Computed values

Compound  Functional  Remark  Result
barium zincate (10-10) [P3_121]/La2Pd2O5(100) [P4_2/m]  r2SCAN+rVV10  -  work of separation 2.04 J/m²; shortest distance across 1.95 Å; interface dipole 0.246 eV
TbZn(110) [Pm-3m]/gallium antimonide (110) [F-43m]  r2SCAN+rVV10  this method failed a lab check: work of separation  work of separation 1.89 J/m²
lanthanum scandate (001) [Pnma]/cuprous oxide (110) [Pn-3m]  r2SCAN+rVV10  -  work of separation 1.45 J/m²; shortest distance across 1.85 Å; interface dipole -1.31 eV
a-HfO2 with a Zn3Sb metal gate  DFT-r2SCAN  a learned potential made the glass  work function of the parted electrode 4.22 eV; unrelaxed work of separation 0.835 J/m²
Mo0.75W0.25Se2 on PtTeS  r2SCAN+rVV10 with HSE06 band edges  -  electron barrier from the lower sheet into the upper 1.36 eV
magnesium(0001) [P6_3/mmc]/ScPdSb(110) [F-43m] interface  r2SCAN+rVV10 with HSE06 band edges  this method failed a lab check: a barrier's change between two metals on one substrate  electron barrier 0.275 eV; hole barrier 0.125 eV
niobium diarsenide (10-1) [C2/m]/Ca3VN3(010) [Cmcm] interface  r2SCAN+rVV10 with HSE06 band edges  this method failed a lab check: a barrier's change between two metals on one substrate  electron barrier 1.41 eV; hole barrier 0.500 eV
disilicon dinitride oxide (110) [Cmc2_1]/lanthanum aluminate (11-20) [R-3c], fit 3  r2SCAN+rVV10 with HSE06 band edges  -  valence offset (film less substrate) 1.06 eV; conduction offset (film less substrate) 2.47 eV
LiZn(100) [Fd-3m]/V2B3(010) [Cmcm]  r2SCAN+rVV10  -  work of separation 3.67 J/m²; shortest distance across 2.26 Å; contact potential -0.776 eV
P-3m1 SrZn2As2(10-11) on F-43m AlAs(110)  r2SCAN+rVV10  -  work of separation 0.529 J/m²; shortest distance across 2.45 Å; interface dipole -0.962 eV
Ca5Ge3/silicon(001)  DFT-r2SCAN  -  interface energy 0.155 J/m²
barium tritelluride (100) [P-42_1m]/Mg4Ta2O9(0001) [P-3c1]  r2SCAN+rVV10 with HSE06 band edges  -  valence offset (film less substrate) 0.912 eV; conduction offset (film less substrate) -3.59 eV